Computed values

Ru(C6H6)(tmm) adsorbed on Ru(0001) precovered with 3.1 tmm per nm², 1.59 nm² cell, tmm: trimethylenemethane
functional: rev-vdW-DF2
remark: this method missed its lab check on clean surfaces
adsorption energy E_ads (negative = bound): -0.54 eV

MoCl₅ on Mo(321) with 7.2 preadsorbed CO per nm², simulation cell of 1.11 nm² in the surface plane
functional: rev-vdW-DF2
remark: this method missed its lab check on clean surfaces; the layer rearranges into a higher form than its reference, and a lower one may exist; it may split as it lands
adsorption energy E_ads (negative = bound): -4.43 eV

CHCCCH_ads on rhodium (100)
functional: RPBE//rev-vdW-DF2
remark: the same calculation in rev-vdW-DF2 missed its lab check
adsorption energy E_ads (negative = bound): -3.72 eV
energy of formation from CH₄(g) and H₂(g): 5.30 eV

Ir(EtCp)(CO)2 adsorbed on Ir(111) precovered with 1.9 (EtCp) per nm², simulation cell of 1.61 nm² in the surface plane
functional: RPBE//rev-vdW-DF2
remark: the same calculation in rev-vdW-DF2 missed its lab check on clean surfaces; an adsorbate's ring lies on the surface, and has nearly left its metal
adsorption energy E_ads (negative = bound): 0.22 eV
change in adsorption energy relative to the clean surface (positive = weaker binding): 1.31 eV